DFT results

Calculations on a defect pair of interstitial hydrogen and an aluminum atom occupying a zirconium lattice site in monoclinic O₂Zr (charge +1, spin 1/2, about C1 symmetry, nucleus: Zr with 7 O at 2.02 to 2.33 Å, 2.14 Å from the atom with the most spin) with DD-PBE0 on HSE06 geometries (remark: a lower, rearranged state exists; the isotropic part is numerically unsure by about 3 MHz; the isotropic part lacks core polarization) yield an a_iso(⁹¹Zr) of 12.2 MHz.